First-principles data

HISS predicts that P on Si's site in HfSiO4 in I41/amd (net spin 0 μB at charge -1 and 1 μB at charge -2) (remark: it has rearranged away from the named sites; one charge is never the lowest (negative U); the carrier changes its orbital on the way; from an extrapolated curve; such barriers missed their lab check, and real ones can be far lower) has a classical e⁻ capture barrier (CCD curve crossing, q_initial = -1) of 0.67 eV and an E_b (Marcus), electron capture, q = -1 of 0.61 eV.
DD-r2SCAN predicts that Ti on Si's site next to a vacancy of C in 4H-SiC in P63mc (on the hexagonal site of C and the quasi-cubic site of Si, net spin 0 μB at charge 0 and 1 μB at charge -1) (remark: the spin is unsure; a lower electronic state was found; from an extrapolated curve; such barriers missed their lab check, and real ones can be far lower) has a classical e⁻ capture barrier (CCD curve crossing, q_initial = 0) of 0.57 eV.
HISS predicts that oxygen-site carbon (C(O)) in monoclinic HfO₂ in P2₁/c (on O bonded to 4 Hf at 2.20 Å on average, magnetization 0 μB per cell at charge 0 and 1 μB per cell at charge -1) (remark: one charge is never the lowest (negative U); a lower electronic state was found; the carrier changes its orbital on the way; one vibration describes it poorly; from an extrapolated curve; such barriers missed their lab check, and real ones can be far lower) has a classical e⁻ capture barrier (CCD curve crossing, q_initial = 0) of 0.03 eV and an E_b (Marcus), electron capture, q = 0 of 0.01 eV.
DD-r2SCAN predicts that As on Si's site in beta-Si3N4 in P63/m (net spin 1 μB at charge -2 and 0 μB at charge -3) (remark: it has rearranged away from the named sites; one charge is never the lowest (negative U); such barriers missed their lab check, and real ones can be far lower) has a classical e⁻ capture barrier (CCD curve crossing, q_initial = -2) of 0.03 eV and an E_b (Marcus), electron capture, q = -2 of 0.02 eV.
HSE predicts that lanthanum-site yttrium (Y(La)) in A-type La₂O₃ (total spin moment of 1 μB in the +1 charge state and 0 μB in the 0 charge state) (remark: such barriers missed their lab check, and real ones can be far lower) has a classical e⁻ capture barrier (CCD curve crossing, q_initial = +1) of 1.27 eV.
HSE predicts that oxygen-site carbon (C(O)) in α-quartz SiO₂ (total spin moment of 1 μB in the -1 charge state and 0 μB in the -2 charge state) (remark: one vibration describes it poorly; such barriers missed their lab check, and real ones can be far lower) has a classical e⁻ capture barrier (CCD curve crossing, q_initial = -1) of 0.03 eV, an E_b (Marcus), electron capture, q = -1 of 0.00 eV and a Marcus-theory energy barrier to hole capture, initial charge -2 of 1.59 eV.
HISS gives oxygen-site nitrogen (N(O)) in β-Ga₂O₃ in C2/m (3-fold Ga-coordinated O site, mean distance 1.91 Å, total magnetic moment 0 μB for q = +3 and 1 μB for q = +2, metastable configuration for q = +3) (remark: one charge is never the lowest (negative U); a lower electronic state was found; the host also self-traps holes; such barriers missed their lab check, and real ones can be far lower) a classical barrier for hole capture at charge state +2 (configuration-coordinate diagram) of 0.03 eV and a Marcus-theory energy barrier to hole capture, initial charge +2 of 0.03 eV.
HSE predicts that aluminum-site cadmium (Cd(Al)) in alpha-Al₂O₃ in R3̄c (total spin moment of 2 μB in the +1 charge state and 1 μB in the 0 charge state) (remark: the carrier changes its orbital on the way; such barriers missed their lab check, and real ones can be far lower) has a classical barrier for hole capture at charge state 0 (configuration-coordinate diagram) of 0.01 eV and a Marcus-theory energy barrier to hole capture, initial charge 0 of 0.01 eV.
HISS gives oxygen-site sulfur (S(O)) in InGaZnO₄ in P2/m (ordered cation arrangement, at the O site with 1 Ga and 3 In nearest neighbours, mean distance 2.15 Å, net magnetization 1 μB in charge state +5 and 0 μB in charge state +4, metastable structure in charge state +4) (remark: it has rearranged away from the named sites; one charge is never the lowest (negative U); an unsure charge correction; from an extrapolated curve; such barriers missed their lab check, and real ones can be far lower) a classical e⁻ capture barrier (CCD curve crossing, q_initial = +5) of 0.25 eV.
HSE gives the vanadium interstitial in diamond cubic Si in Fd3̄m (total spin moment of 3 μB in the +2 charge state and 4 μB in the +1 charge state) (remark: this level is far from its measurements; such barriers missed their lab check, and real ones can be far lower) a classical barrier for hole capture at charge state +1 (configuration-coordinate diagram) of 2.32 eV.
HISS predicts that gallium-site potassium (K(Ga)) in wurtzite GaN (total spin moment of 1 μB in the -1 charge state and 0 μB in the -2 charge state) (remark: such barriers missed their lab check, and real ones can be far lower) has a classical e⁻ capture barrier (CCD curve crossing, q_initial = -1) of 0.48 eV, an E_b (Marcus), electron capture, q = -1 of 0.53 eV and a Marcus-theory energy barrier to hole capture, initial charge -2 of 0.50 eV.
HISS predicts that Cr on In's site in bixbyite In2O3 in Ia-3 (on the In site with 6 O neighbours at a mean 2.19 Å, net spin 2 μB at charge +1 and 3 μB at charge 0, in a metastable form at charge 0) (remark: such barriers missed their lab check, and real ones can be far lower) has a classical e⁻ capture barrier (CCD curve crossing, q_initial = +1) of 0.09 eV and an E_b (Marcus), electron capture, q = +1 of 0.12 eV.
r²SCAN gives cobalt on a lattice site (Co(Ge)) in diamond-cubic Ge (total spin moment of 0 μB in the +1 charge state and 1 μB in the 0 charge state) (remark: may be a broken-symmetry spin state; one charge would lose its carrier to a band; this level is far from its measurements; such barriers missed their lab check, and real ones can be far lower) a classical barrier for hole capture at charge state 0 (configuration-coordinate diagram) of 0.93 eV and a Marcus-theory energy barrier to hole capture, initial charge 0 of 1.02 eV.
HSE gives hafnium-site tungsten (W(Hf)) in ordered Hf₀.₅Zr₀.₅O₂ in Pc (total spin moment of 1 μB in the +1 charge state and 2 μB in the 0 charge state) (remark: the host also self-traps holes; from an extrapolated curve; such barriers missed their lab check, and real ones can be far lower) a classical barrier for hole capture at charge state 0 (configuration-coordinate diagram) of 1.80 eV.
HISS gives Co on Zr's site in monoclinic ZrO2 in P21/c (net spin 5 μB at charge 0 and 4 μB at charge -1) (remark: from an extrapolated curve; such barriers missed their lab check, and real ones can be far lower) a classical e⁻ capture barrier (CCD curve crossing, q_initial = 0) of 2.42 eV.
HISS predicts that a vacancy on the gallium sublattice (V(Ga)) in zinc-blende GaAs (total spin moment of 2 μB in the -1 charge state and 1 μB in the -2 charge state) (remark: from an extrapolated curve; such barriers missed their lab check, and real ones can be far lower) has a classical e⁻ capture barrier (CCD curve crossing, q_initial = -1) of 0.47 eV.